crystal, system, theory, remark, ¹¹⁵In isotropic hyperfine constant [MHz], "axial component of the ¹¹⁵In hyperfine tensor, (A∥ − a_iso)/2 [MHz]"
cubic In₂O₃, "point defect V_In, charge +1, spin 1, on the In site with 6 O at a mean 2.19 Å, about C1 symmetry, nucleus: In with 6 O at 2.13 to 2.20 Å, 2.17 Å from the atom with the most spin", PBEsol on HSE06 geometries, "a lower, rearranged state exists; the state is in doubt; the isotropic part lacks core polarization", -54.5, 0.51